DFT results

## ScTiN2 [R-3m]
r2SCAN results
theoretical density: 4.87 g/cm3
decomposition energy (negative if stable): -1 meV/atom
cohesive energy (E_coh): 6.64 eV atom⁻¹

## AlTi2N3 [P6_3mc]
r2SCAN results
theoretical density: 4.61 g/cm3
decomposition energy (negative if stable): 128 meV/atom
cohesive energy (E_coh): 6.27 eV atom⁻¹
total DOS at the Fermi energy: 0.28 per eV per atom